Computed values

LDA run on InN5Sc4 (R-3m), uniaxial [11-20] strain of +1%, laterally clamped (remark: doubtful) finished: conduction-band effective mass = 0.36 mₑ
LDA run on Sn4S5Se3 (Cm) finished: conduction-band effective mass = 0.35 mₑ
PBE run on O8Si3Zr (C222) (remark: doubtful) finished: conduction-band effective mass = 2.51 mₑ
LAK run on CsF6RbSn (P3m1) finished: conduction-band effective mass = 0.61 mₑ